Simulation summary

Ag16Sn7WTe8S16 (space group Fmm2), element: Sn; r2SCAN+rVV10, calibrated; ¹¹⁹Sn isomer shift: 1.78 mm/s
ZrSnTe4 (space group Cmc21), element: Sn; r2SCAN, calibrated; ¹¹⁹Sn isomer shift: 2.51 mm/s